Calculated properties

Within transition-state theory on r²SCAN+rVV10, the reaction O-Si(OEt)3* + H2O + H2O → O-Si(OH)(OEt)2* + EtOH + H2O (co-reactant's ligand exchange; following O-H* + Si(OEt)4 → O-Si(OEt)3* + EtOH; the grafted Si is bonded to one O of the surface) on hydroxylated (101) surface of α-cristobalite SiO2, 4.9 OH nm⁻², all single silanols (1.63 nm² surface cell) (remark: this method missed its lab check on barriers; a lower path may exist) is found to have a log10 of the surface reaction rate constant in s⁻¹, starting from the adsorbed state, at 100 °C of -6.0, a log10 of the surface reaction rate constant in s⁻¹, starting from the adsorbed state, at 200 °C of -2.3, a log10 of the surface reaction rate constant in s⁻¹, starting from the adsorbed state, at 300 °C of 0.0 and a log10 of the surface reaction rate constant in s⁻¹, starting from the adsorbed state, at 400 °C of 1.7.

Within HSE06, an As vacancy with added F near the interface of Al2O3 on GaAs(001) terminated by arsenic (top interface Al2O3/GaAs(001) with As termination, no. 1, 0.7 Å on the GaAs side) (remark: one site in one model; includes a wider rearrangement of the stack; the defect moves or rebonds away from this site; its depth differs with its charge; not checked against measurements) is found to have a reaction energy ΔE of passivation by atom exchange with F2 molecules, for a Fermi level in the middle of the GaAs band gap (ΔE < 0 if exothermic) of -5.51 eV and a passivation energy using HF, liberating 1/2 H2, negative when exothermic, with EF at gap centre of GaAs of -2.60 eV.

Within r²SCAN, an O atom (bonded to 3 Ga at 1.83 to 1.91 Å) in Ga2O3 in the amorphous state (melt-quench model no. 7, without defects) (remark: such values missed their lab check; a learned potential made the glass) is found to have an electric quadrupole coupling constant C_Q of the O-17 nucleus of 5.02 MHz and an asymmetry parameter of the nuclear quadrupole interaction of 0.43.

A H_i center in BN (No. 216) (charge 0, C3v symmetry, local vibrational mode: the only one, mainly a stretch of N-H) was studied in HSE06 at r²SCAN's lattice (remark: rough, as the stretch pulls hard on its neighbours), where its harmonic frequency calculated in the 96-atom host supercell with one k-point equals 2783 cm⁻¹.

A Pd_Ge center in Ge (spin-polarized, total moment 1 μB at charge state +1 and 0 μB at charge state 0) was studied in DD-r²SCAN (remark: the spin is unsure; other motions may carry the capture; such barriers missed their lab check, and real ones can be far lower), where its Marcus barrier for electron capture in charge state +1 equals 0.82 eV.

Within r²SCAN on r²SCAN+rVV10 geometries, an N atom (bonded to 2 H and C, and to Si of the surface) of intact adsorbed aniline on bare 4H-SiC(11-20) (coverage 0.93 per nm²) is found to have an initial-state Bader charge of N (no core hole) of -1.35 e, an atoms-in-molecules (AIM) charge on N with the core vacancy present and its charge counted of -1.33 e and an adsorbate Bader electron gain in the core-hole state (overstates charge transfer) of 0.37.

Within r²SCAN-D4/SMD//B3LYP-D4 with 12 explicit outer waters, the aqueous equilibrium [Ce(C2H6O7P2)(H2O)6]⁺ ⇌ [Ce(C2H5O7P2)(H2O)6] + H⁺ (ligand, in any protonation state: 1-hydroxyethane-1,1-diphosphonate) (remark: the same calculation in ωB97M-V/SMD missed its lab check; the method's mean absolute error on like measurements is 2.6 log units; Ce's f orbital was held fixed, which can move it by several kJ/mol) is found to have an acid ionization constant (pK_a) at 25 °C of 4.1.

interstitial C at the IrAl(110)/O-terminated α-quartz SiO2(0001) interface (most energetically favourable site, 1 impurity atom per 1.27 nm², cell matching 10:6, misorientation 0°, strain on SiO2 1.4%/-0.6%) was studied in r²SCAN (remark: an idealized interface, with no sites tried inside the SiO2; the partner has distorted; the host has moments that may be an artifact), where its distance from the C solute to the nearest Ir atom equals 1.83 Å, its q_Bader of the C solute equals -0.47 e and its Voronoi cell volume of the C solute equals 15.3 Å³.

In_Hf defect near the interface between amorphous HfO2 and the amorphous In3GaZn2O8 beneath it (distance to interface 2 = 1.2 Å, in a-HfO2, O coordination number 6) was studied in HSE06 (remark: one site in one model; a metastable level; this method missed its lab check), where its (0/-1) charge transition level above the VBM of amorphous In3GaZn2O8 equals 0.99 eV, its (0/-1) charge transition level below the CBM of amorphous In3GaZn2O8 equals 1.27 eV, its (0/-1) charge transition level above the VBM of amorphous HfO2 equals 0.94 eV and its (0/-1) charge transition level below the CBM of amorphous HfO2 equals 4.61 eV.

Within HISS, a Cl_O center in cubic Y2O3 (spin-polarized, total moment 1 μB at charge state 0 and 2 μB at charge state -1) (remark: from an extrapolated curve; such barriers missed their lab check, and real ones can be far lower) is found to have a Marcus barrier for electron capture in charge state 0 of 0.11 eV.

CH3O on Cl-precovered Ru(0001) (5.9 Cl/nm²) (surface cell area 1.02 nm²) was studied in rev-vdW-DF2 (remark: this method missed its lab check on clean surfaces), where its formation energy relative to CH4(g), H2O(g) and H2(g) equals 0.76 eV and its ΔΔE_ads vs. clean surface (positive = weaker binding) equals 0.41 eV.

Within rev-vdW-DF2, SiIOH* dissociation to OH* + SiI* on Mo5Si3(110)-Si (remark: not checked against measurements) is found to have a reaction energy E_rxn, non-interacting separate adsorbates of 0.12 eV.

Within r²SCAN, GaN:Hg (P6₃mc) with [Hg] = 6.1×10²⁰ cm⁻³ (1.39% of Ga sites) (neutral dopants in a periodic supercell, lattice constants fixed at the undoped r2SCAN values, 3m site symmetry) (remark: not checked against measurements) is found to have an average distance from Hg to its nearest neighbors of 2.212 Å, a distance from Hg to its closest neighboring atom of 2.183 Å, a maximum nearest-neighbor (NN) distance d_max of Hg of 2.221 Å, a displacement of the Hg atom from its ideal lattice site of 0.06 Å, a net magnetisation per impurity atom of 0.98 μ_B and an average nearest-neighbor distance of the replaced atom in the undoped crystal of 1.948 Å.

Within DD-PBE0 on HSE06 geometries, As on Ga's site next to a vacancy of Ga in zinc-blende GaAs (F-43m) (charge -2, spin 1/2, about Cs symmetry, nucleus: As with 3 Ga at 2.43 to 2.44 Å, 7.84 Å from the atom with the most spin) is found to have a net spin within the atom's Voronoi cell of 0.019 electrons.

Vacancy-mediated Os diffusion in Ta2AlC (No. 194) (substituting for Al, as a complex with a vacant Al site) was studied in PBEsol on r²SCAN geometries (remark: not checked against measurements; a lower resting form in this method isn't counted; the host rearranges differently round the pair and the lone vacancy), where its solute–vacancy binding energy (positive = attractive) equals 0.02 eV.

The step along [-12-10] (that of faces tilted towards (0001)) on the (10-11) surface of Co (P63/mmc) (unreconstructed, terrace ending in a close pair of planes, one layer high, from the vicinal (20-23) surface with terraces 10.0 Å wide, second lowest-energy edge termination in PBEsol, whose least coordinated atom is Co with 7 neighbours) was studied in r²SCAN+rVV10 on rescaled PBEsol geometries (remark: such dipoles came out smaller than the few measured ones), where its step dipole per period along the edge (positive values lower the work function) equals 0.082 D.